Compound  Space group  System  Functional  Remark  Result
product complex of the gas-phase silylation Mo(CH2CHCH2)Cp(CO)2 + SiH4 → Mo(CH2CHCH2)(SiH3)(CO)2 + CpH  -  singlet  r2SCAN-D4//ωB97X-D3(BJ)  not checked against measurements  ΔH(298 K) relative to separated reactants 97.2 kJ/mol
an isolated pair of neutral Li and W atoms  -  lowest electronic state found, the interaction energy over the bare nuclei's repulsion  scalar-relativistic r2SCAN  not checked against measurements; lacks spin-orbit coupling, which matters here  Coulomb screening function at an internuclear distance of 1.3 Å 0.00357; Coulomb screening function at an internuclear distance of 1.4 Å 0.00279; Coulomb screening function at an internuclear distance of 1.5 Å 0.00226; Coulomb screening function at an internuclear distance of 1.6 Å 0.00161; Coulomb screening function at an internuclear distance of 1.8 Å 0.000628; Coulomb screening function at an internuclear distance of 2 Å -5.38e-05
reaction Mo((CH3)3CN)* + O* → Mo(CH3C(CH2)(CH3)N)* + OH* on Mo(110)  -  -  RPBE//rev-vdW-DF2  this method puts whole depositions too far uphill; a bond is so stretched that an adsorbate may be little more than its pieces; a ligand is bound by another atom than usual  reaction energy with each species adsorbed separately 1.16 eV
gaseous WBr6  -  name: tungsten hexabromide  ωB97M-V//ωB97X-D3(BJ)  not checked against measurements; far from the other functionals  VEA 4.40 eV; EA_ad 4.57 eV; first VDE of the corresponding monoanion 4.63 eV
amorphous In-Ga oxide (In:Ga = 1:1)  -  O atom (neighbours In at 2.08 Å (which has 5 O), In at 2.14 Å (6 O), In at 2.18 Å (6 O)), defect-free, quenched sample 1  r2SCAN ΔSCF  not checked against measurements; a learned potential made the glass  O 1s chemical shift in binding energy, referenced to the average of all O sites in the defect-free film -0.88 eV
ZnTe (zinc telluride)  F-43m  substitutional Sn on the Zn site (Sn_Zn)  r2SCAN+rVV10  -  nearest-neighbour Sn–Zn distance, charge state -2 2.61 Å; Sn off-site displacement, q = -2 1.15 Å
gallium zinc oxide (amorphous, 1 Ga per 5 Zn)  -  O atom (neighbours Zn at 1.92 Å (which has 4 O), Zn at 1.93 Å (3 O), Zn at 2.00 Å (4 O), Zn at 2.03 Å (3 O); 2.46 Å from the defect) at an O vacancy holding one H (charge +1; as H on metal; the missing O was bonded to 4 Zn; nearest metals Zn at 1.7 Å, Zn at 2.1 Å, Zn at 2.7 Å, Zn at 2.7 Å and Ga at 3.2 Å)  r2SCAN ΔSCF  not checked against measurements; a learned potential made the glass; without the cell's charged background, about 0.2 eV higher per unit of positive charge  O 1s chemical shift in binding energy, referenced to the average of all O sites in the defect-free film 0.44 eV
the reaction cyclo[CH(SiCl3)CHCHCHCH]* → (Cp)* + SiCl3* on Si-terminated NiSi2(111)  -  -  r2SCAN+rVV10//rev-vdW-DF2  the same calculation in rev-vdW-DF2 missed its lab check  activation energy from the adsorbed reactant 1.58 eV; transition-state energy relative to the gas-phase reactant -0.07 eV
low-density amorphous InGaZnO4 (4.75 g/cm³)  -  Ga atom (bonded to 4 O at 1.82 to 1.94 Å), defect-free, quenched sample 4  r2SCAN meta-GGA  such values missed their lab check; a learned potential made the glass; the sign means little, as η is near 1  C_Q(⁷¹Ga) -20.9 MHz; η_Q 0.93
hydroxylated monoclinic HfO2(-111), with 2.3 terminal OH and 2.3 bridging OH per nm²  -  P atom (bonded to 3 H, and to Hf of the surface) of intact adsorbed PH3, coverage 0.76 per nm²  r2SCAN ΔSCF on r2SCAN+rVV10 geometries  its lab check passed, but had no case like this  P 2p3/2 binding energy (referenced to the vacuum level of the adsorbate-free surface, calibrated to one measured line) 136.38 eV
cubic indium(III) oxide  -  substitutional Y on the In site (Y_In), in its lowest form at each charge  HSE06 hybrid DFT  the supercell may bias an open shell's anisotropy; not checked against measurements  (dE_f/dε_∥)_min over orientations, (001) biaxial strain, tension positive, q = +1, E_F = E_VBM -101 meV/%; maximum dE_f/dε over defect orientations for biaxial tensile strain in the (001) plane, q = +1, E_F at the VBM -4 meV/%; strain sensitivity of the defect formation energy under [110] uniaxial tensile stress, signed minimum over orientations (q = +1, Fermi level at VBM) -38 meV/%; max ∂E_form/∂ε for [110] uniaxial stress, tension positive, maximum taken over orientations, charge state q = +1, ε_F = VBM 35 meV/%
amorphous indium gallium zinc oxide (In:Ga:Zn = 4:2:3 in atomic ratio) with interstitial oxygen  -  at a site where it rests at charge 0 as a peroxide ion, with O bonded to Ga at 1.92 Å, Zn at 2.08 Å, and O bonded to Zn at 1.94 Å, Zn at 1.99 Å  HISS  a learned potential made the glass; not checked against measurements, and a related check on crystals missed; one site in one model  (0/2-) defect level below the bottom of the conduction band 1.25 eV; (0/2-) defect level above the top of the valence band 1.94 eV
α-cristobalite SiO2 cut along the (101) plane and hydroxylated to 4.9 Q³ Si–OH groups per nm²  -  etch step (*O)2HfF2 + HCl(g) → (*O)HfClF2···*OH (HCl adding across the Hf-O back bond; once the site has reacted with 1 HF; Hf in place of the reacting Si atom; the site also has a dative bond to *OH), 1.63 nm² cell  r2SCAN+rVV10  -  Hf-Cl distance at the transition state (a bond that the reaction forms) 2.74 Å; O-H distance at the transition state (a bond that the reaction forms) 1.38 Å; scissile Cl–H bond length in the transition structure 1.44 Å; transition-state imaginary frequency ν‡ (lower limit) 368 cm^-1
rs-GaN with 8.33 cation% Mg and 8.33 cation% Ti  -  stress-free, one quasi-random Ga40Mg4Ti4N48 cell  GGA-PBEsol  the same calculation in HSE06 missed its lab check  calculated energy gap (counting any defect levels) 1.27 eV
bulk CuCl2  C2/m  etch reaction CuCl2(s) + 2 HCOOH(g) → Cu(HCOO)2(g) + 2 HCl(g)  HSE06-D3(BJ)//r2SCAN+rVV10  only r2SCAN+rVV10 has a lab check's verdict  total reaction energy per atom removed 2.34 eV
H⁻ + Sb channel in DEA to gaseous SbH  -  -  CCSD(T)//ωB97X-D3(BJ)  not checked against measurements  E_th (thermochemical, 0 K) 1.69 eV
CoSi2(110) slab with Co/Si termination and a CH3 adsorbate layer  -  1.21 nm² cell  r2SCAN+rVV10//rev-vdW-DF2  not checked against measurements  coverage-averaged adsorption energy at 11.5/nm², per adsorbate, negative when stable -1.65 eV
O on N's site in a stack of monoclinic ZrO2(010) between TiN(001) electrodes with 5.5 more O per nm²  -  in the electrode's outer plane at interface 1, at a site bonded to 5 Ti, 9.2×10¹³ per cm²  r2SCAN meta-GGA  one site in one model; only its sign was checked against measurements  change in n-type Schottky barrier height, ΔSBH_n (positive with rising EWF) -0.01 eV
amorphous mixed oxide of indium, gallium and zinc in the atomic proportions 3:1:2  -  O atom (bonded to 2 In and 1 Zn; to 3 In and 1 Zn without the defect; 2.41 Å from the defect) at an O vacancy (charge +2; the missing O was bonded to 3 In and 1 Zn; nearest metals Zn at 1.9 Å, In at 2.3 Å, In at 2.4 Å, In at 2.6 Å and In at 3.4 Å)  LAK on r2SCAN geometries  such values missed their lab check; a learned potential made the glass; includes a lasting rearrangement of the glass  ¹⁷O QCC (C_Q) 3.50 MHz
hydroxylated m-ZrO2(-111) with 4.5 bridging OH/nm²  -  reaction MoCl5 → MoCl4* + Cl* at a full inhibitor layer of bis(dimethylamino)dimethylsilane (bound by SiMe2(NMe2)2 + H* → SiC4H12N* + C2H7N; 2.3 per nm²), less one molecule per cell,, 1.33 nm² cell, gas at 10 Pa  transition-state theory on ωB97M-V//r2SCAN+rVV10  not checked against measurements; from a constrained structure, not a true saddle; in the adsorbed product the ligand only bridges to the surface; other bonds change too; with estimated vibrations  decadic logarithm of the reverse reaction rate constant, k in s⁻¹, at 400 °C 6.7
the gas-phase dissociative ionization e⁻ + MeCHO → HCO + CH3⁺ + 2 e⁻  -  parent molecule: acetaldehyde  ωB97M-V//ωB97X-D3(BJ)  -  E_th (thermochemical, 0 K) 13.33 eV
second transition state in the aqueous cleavage of the Ga-N bond of Ga(OH)2(H2O)-NHGa(OH)2(H2O) (a cluster model of GaN) by NH2OH (by its O)  -  3 further explicit waters, etchant at 1 mol/L, a path on which the metal first binds the new group; at this point: Ga-N breaks  ωB97M-V/SMD//B3LYP-D4  -  bond order (Wiberg) of the Ga–N linkage to the departing fragment 0.18; IAO charge on the central Ga atom 1.29 e; leaving N atom charge (IAO) -0.98 e
clean (001) face of TiSi2 in the C54 structure  -  surface Ti atom (bonded to 5 Si, and to Cl of the adsorbate; 0.1 Å above the adsorbate-free surface's top heavy atom) beside adsorbed atomic Cl, coverage 0.64 per nm²  RPBE ΔSCF on r2SCAN+rVV10 geometries  its lab check passed, but had no case like this; the thin slab distorts; the surface is metastable, as it has a lower form; includes a rearrangement of the slab; its calibration, in a metal, may not carry over; a bond of the surface opens  titanium 2p3/2 electron binding energy below the Fermi level after calibration against a single experimental peak 454.12 eV
H-covered CoSi(100) surface with Co/Si termination (atomic H adlayer)  -  1.17 nm² cell  optB88-vdW//rev-vdW-DF2  not checked against measurements  mean formation energy per adsorbate at 0.9 per nm², against H2(g) -0.19 eV; mean formation energy per adsorbate at 7.7 per nm², against H2(g) -0.22 eV; mean formation energy per adsorbate at 10.2 per nm², against H2(g) -0.22 eV; mean formation energy per adsorbate at 12.8 per nm², against H2(g) -0.18 eV; mean formation energy per adsorbate at 15.4 per nm², against H2(g) -0.13 eV; mean formation energy per adsorbate at 17.9 per nm², against H2(g) -0.11 eV